HSE run on Al3InP4 (P-43m, no. 215), Ta interstitial defect, an ordered alloy finished: distance from the Ta atom to its nearest neighbour, P (charge +4) = 2.36 Å, distance from the Ta atom to its nearest neighbour, Al (charge +2) = 2.65 Å, distance from the Ta atom to its nearest neighbour, Al (charge +1) = 2.59 Å, distance from the Ta atom to its nearest neighbour, Al (charge 0) = 2.60 Å, distance from the Ta atom to its nearest neighbour, Al (charge -1) = 2.57 Å